DFT results

formula & system & theory & remark & result \\
\hline
a shorted capacitor of polar (Pca21) HfO2 (111) between Al(111) electrodes & 6 cation planes thick, fcc Al strained to fit the film, abrupt single-domain model, polarization counted from cubic fluorite, at the interface that the polarization points away from & r2SCAN+rVV10 & not checked against measurements & areal density of O(film)–Al(electrode) contacts 6.7 per nm²; minimum distance between O in the film and Al in the electrode 1.81 angstrom; avg. contact length, film O to electrode Al 1.86 angstrom; areal density of Hf(film)–Al(electrode) contacts 22.3 per nm²; minimum distance between Hf in the film and Al in the electrode 3.34 angstrom; avg. contact length, film Hf to electrode Al 3.42 angstrom \\
shorted MFM stack of CoAl(110)/o-HfO$_2$(001) (Pca21)/CoAl(110) & 8 cation planes thick, CsCl-type CoAl strained to fit the film, abrupt single-domain model, polarization counted from cubic fluorite, at the interface that the polarization points toward & r2SCAN+rVV10 & not checked against measurements; the electrode is strained by up to 7.3%; the film reconstructed here & areal density of O(film)–Al(electrode) contacts 2.5 per nm²; minimum distance between O in the film and Al in the electrode 1.92 angstrom; avg. contact length, film O to electrode Al 1.93 angstrom; areal density of O(film)–Co(electrode) contacts 5.1 per nm²; minimum distance between O in the film and Co in the electrode 2.03 angstrom; avg. contact length, film O to electrode Co 2.05 angstrom \\